DFT results

YBeSi in P63/mmc, hexagonal | r²SCAN | total magnetic moment per atom 0.00 μ_B/atom
Au2PbP2 in Cmcm | r²SCAN | total magnetic moment per atom 0.00 μ_B/atom
GdSBr in P21/c, monoclinic | r²SCAN | total magnetic moment per atom 0.00 μ_B/atom
K3Au5 in P-6m2, hexagonal | r²SCAN | total magnetic moment per atom 0.00 μ_B/atom